Calculated properties

tetragonal RhSrGe₃ (I4mm, tetragonal), neutral v_Ge (4-fold site), 25-atom cell, from the pure elements / PBEsol / formation enthalpy 2.0 eV
hexagonal FeNi₃ (P6₃/mmc, hexagonal), (0001) facet, 6.0 Å film / r²SCAN+rVV10 / workfunction 5.2 eV
Sr3CaN2H2 (R-3m) / PET-OMAD-S (machine-learned potential) / transverse sound velocity vt of the polycrystalline aggregate 2.947 km s⁻¹ / Debye temperature (elastic) 368.4 K
rhombohedral Zn₂CuRu (R3̄m, rhombohedral) / HSE06 (remark: doubtful) / D(E) averaged from about 0.2 eV below to about 0.2 eV above EF 0.303 states/eV per atom
orthorhombic Al₂BiLaO₆ (Imm2, orthorhombic), Si_Bi, 1 in 4 / r²SCAN+D3(BJ)-ATM / substitution energy -0.1 eV
HfTiN2 (P63/mmc), neutral N interstitial, 32-atom cell, from the pure elements / WC (remark: doubtful: it includes the strain energy of another functional's geometry) / formation enthalpy 3.1 eV
InCuAgHf, (110)-oriented film, about 14 Å thick / PBEsol / workfunction 4.4 eV
L10 CuAu (P4/mmm, tetragonal), Zn_Cu, 1 in 16 / PET-OMat-S (machine-learned potential) / substitution energy -0.3 eV
tetragonal La₄CaN₄ (I4/m, tetragonal), (101) facet, 8.9 Å film / v2-sregTM / D(E) averaged from about 0.2 eV below to about 0.2 eV above EF 0.668 states/eV per atom
tetragonal Ga₂Sc₂La (I4/mmm, tetragonal), Ta_Sc, 1 in 10 / r²SCAN+SOC (remark: doubtful: it includes the strain energy of another functional's geometry) / substitution energy 1.2 eV
Ni3InSnSe2 (R-3m), P substituting for Se, 1 in 8 / optPBE-vdW / D(E) averaged from about 0.4 eV below to about 0.4 eV above EF 0.564 states/eV per atom
body-centered tetragonal In / r2SCAN / calculated band gap 0.0 eV; vs measured: band gap = 0 eV (a metal, no gap)
monoclinic Ag₃Au₂Pd₂ (C2/m, monoclinic), (110) facet, 3.7 Å film / optB88-vdW / workfunction 5.0 eV
orthorhombic Al₇AgCa₂ (C222, orthorhombic), Sn_Al (site 4 of 5), 1 in 21 / PBEsol / length of lattice vector a 6.034 Å / cell parameter along the b axis 6.029 Å / c-axis lattice parameter 11.38 Å / average distance from the dopant site to its 5 nearest neighbors 2.756 Å / lattice volume change on a per-atom basis 1.596 %
rhombohedral ZnPt₄Hf₂Mg (R3̄m, rhombohedral), (101̄0) facet, 6.5 Å film / HSE06 (remark: doubtful: it includes the strain energy of another functional's geometry) / surface energy 1.6 J/m²
Ca2Au3Sn2 (C2/m), neutral Ca-on-Au antisite (3-fold site), 42-atom cell / HSE06 / D(E) averaged from about 0.4 eV below to about 0.4 eV above EF 0.274 states/eV per atom
rhombohedral GaIn₃ScN₅ (R3m, rhombohedral), (112̄0) facet, 5.2 Å film / r2SCAN / surface energy 1.6 J/m²
rhombohedral InCu₂TlCl₆ (R3̄, rhombohedral), Pb_In, 1 in 4 / PBE0 / calculated largest energy gap near the Fermi level 2.631 eV / total magnetic moment per cell 1 μB / maximum spin magnetic moment on a single atom 0.118 μB
tetragonal In₂Ti₅Ta (I4/mmm, tetragonal) / optB88-vdW / calculated band gap 0.0 eV
rhombohedral W₅Ta₂ (R3̄m, rhombohedral) / PBEsol / lowest zone-center optical phonon frequency (negative if imaginary) 135.7 cm-1
hexagonal Al₄MgSr (P6/mmm, hexagonal), (101̄0) facet, 8.0 Å film / r²SCAN+SOC / workfunction 4.4 eV
tetragonal Al₂Ag₄La (I4/mmm, tetragonal) / r2SCAN / length of lattice vector a 7.028 Å / c-axis lattice parameter 5.464 Å / crystal density 7.681 g/cm³ / average nearest-neighbor distance ⟨dNN⟩ 2.788 Å / shortest interatomic distance d_min 2.732 Å
monoclinic AlGa₆P₂As₅ (Cm, monoclinic), Sb_P (next to 1 Al and 3 Ga), 1 in 6 / DD-RSH-CAM / calculated largest energy gap near the Fermi level 1.868 eV / calculated gap between the highest occupied and lowest unoccupied levels 1.868 eV
tetragonal IrThSi₃ (I4mm, tetragonal), Ga_Si (5-fold site), under -2% of biaxial strain in the (001) plane (on the ordered crystal's own axes), 16.7% Ga / PBEsol+SOC / D(E) averaged from about 0.4 eV below to about 0.4 eV above EF 0.390 states/eV per atom